Computed values

[r²SCAN+rVV10] Y2Au4ZnGa3 (space group No. 21), substitutional Pd impurity at the Au site (Pd(Au)) (site 2 of 3), substitution level 1/12: substitutional energy = -0.53 eV
[PBEsol] Y2BiO2 (space group No. 139), substitutional Hf impurity at the Bi site (Hf(Bi)), substitution level 1/5: substitutional energy = 3.19 eV
[PBEsol] AuInSn (space group No. 186), substitutional Li impurity at the Au site (Li(Au)), substitution level 1/8: substitutional energy = -0.11 eV
[BEEF-vdW] W2Ir9Pd (space group No. 123), substitutional Cu impurity at the Pd site (Cu(Pd)), substitution level 1/4: substitutional energy = -0.09 eV
[PET-OMat-S (machine-learned potential)] zinc cyanamide (space group No. 5), substitutional Se impurity at the N site (Se(N)), substitution level 1/16: substitutional energy = 2.07 eV
[HSE06] Mg2CdHgSe4 (space group No. 156), substitutional In impurity at the Cd site (In(Cd)), substitution level 1/4 (remark: doubtful: it includes the strain energy of another functional's geometry): substitutional energy = 0.97 eV
[WC] L12 Ni3Ge, substitutional Sn impurity at the Ge site (Sn(Ge)), substitution level 1/8 (remark: doubtful: it includes the strain energy of another functional's geometry): substitutional energy = 0.68 eV
[r²SCAN+D3(BJ)-ATM] Al8PAs3Sb4 (space group No. 6), substitutional Zn impurity at the Al site (Zn(Al)) (site 7 of 8), substitution level 1/16 (remark: doubtful): substitutional energy = 0.62 eV
[HSE06] BaMg2Zn2Ge2 (space group No. 166), substitutional Si impurity at the Ge site (Si(Ge)), substitution level 1/8: substitutional energy = 0.39 eV
[HSE06] Mg2GeSiN4 (space group No. 31), substitutional Fe impurity at the Si site (Fe(Si)), substitution level 1/4: substitutional energy = 4.63 eV
[HSE06] cadmium tin phosphide chalcopyrite, substitutional Sc impurity at the Cd site (Sc(Cd)), substitution level 1/8 (remark: doubtful: it includes the strain energy of another functional's geometry): substitutional energy = -0.81 eV
[LDA] beta-lithium orthotantalate (space group No. 15), substitutional S impurity at the O site (S(O)) (site 4 of 4), substitution level 1/16 (remark: doubtful: it includes the strain energy of another functional's geometry): substitutional energy = 4.26 eV
[HSE06] Fe2CoAl4 (space group No. 139), substitutional Sn impurity at the Al site (Sn(Al)), substitution level 1/16: substitutional energy = 0.99 eV
[SOGGA] chalcopyrite zinc silicon arsenide (space group No. 122), substitutional Au impurity at the Zn site (Au(Zn)), substitution level 1/16 (remark: doubtful: it includes the strain energy of another functional's geometry): substitutional energy = 1.18 eV
[vdW-DF-cx] stannite Cu2ZnGeTe4, substitutional Ni impurity at the Ge site (Ni(Ge)), substitution level 1/4 (remark: doubtful: it includes the strain energy of another functional's geometry): substitutional energy = 0.89 eV
[PBEsol] Ca2ZrPbO6 (space group No. 146), substitutional S impurity at the O site (S(O)) (site 1 of 2), substitution level 1/24 (remark: doubtful: the cell isn't fully relaxed): substitutional energy = 3.44 eV
[PET-OMat-S (machine-learned potential)] Fe5CoPt4 (space group No. 47), substitutional Pd impurity at the Co site (Pd(Co)), substitution level 1/4: substitutional energy = -0.26 eV
[r2SCAN] Mg10LaPd2 (space group Fmmm), Ba substituting for La, 1 in 4: substitutional energy = 0.53 eV
[r2SCAN] Au2Cu2Sn (space group No. 127), substitutional Sb impurity at the Sn site (Sb(Sn)), substitution level 1/6: substitutional energy = 0.33 eV
[PBEsol] β-cristobalite silicon dioxide (space group No. 122), substitutional Cr impurity at the Si site (Cr(Si)), substitution level 1/16: substitutional energy = 4.05 eV
[vdW-DF-cx] VCr4Al (space group No. 216), substitutional Mn impurity at the Cr site (Mn(Cr)), substitution level 1/16 (remark: doubtful: it includes the strain energy of another functional's geometry): substitutional energy = -0.37 eV
[PBEsol] Sn8Si7C (space group No. 8), substitutional In impurity at the Sn site (In(Sn)) (site 2 of 8), substitution level 1/24 (remark: doubtful): substitutional energy = 0.33 eV
[rev-vdW-DF2] 4Hc-tantalum diselenide (space group No. 186), substitutional Te impurity at the Se site (Te(Se)) (site 2 of 4), substitution level 1/24 (remark: doubtful: it includes the strain energy of another functional's geometry): substitutional energy = 0.69 eV
[PBEsol] YAu2Al4Si (space group P4/nmm), Cu substituting for Au (5-fold site), 1 in 8: substitutional energy = 0.77 eV
[r2SCAN] Ga2BAs2Sb (space group Cm), Zn substituting for B, 1 in 5: substitutional energy = -0.30 eV
[r2SCAN] HfTiGe (space group No. 129), substitutional Zr impurity at the Hf site (Zr(Hf)), substitution level 1/8: substitutional energy = -0.22 eV
[r2SCAN] zirconium monosulfide (space group No. 109), substitutional Hf impurity at the Zr site (Hf(Zr)), substitution level 1/18: substitutional energy = 0.38 eV
[r²SCAN+D3(BJ)] Cd4HgZn2S7 (space group No. 8), substitutional Sb impurity at the S site (Sb(S)) (site 3 of 7), substitution level 1/21: substitutional energy = 2.94 eV
[PET-OMat-S (machine-learned potential)] Sn2Mo2S7Te (space group Cm), Ta substituting for Mo, 1 in 6: substitutional energy = -1.00 eV
[PBEsol] Nb6MoSn (space group Pm-3), As substituting for Sn, 1 in 4: substitutional energy = -0.62 eV
[r2SCAN] trititanium aluminide (space group No. 194), substitutional W impurity at the Ti site (W(Ti)), substitution level 1/18: substitutional energy = 0.46 eV
[PBEsol] In4Ga3P6As (space group No. 160), substitutional B impurity at the Ga site (B(Ga)) (site 1 of 3), substitution level 1/9 (remark: doubtful: it relaxed to a cell whose proportions differ from the given one's by over 8%): substitutional energy = 1.89 eV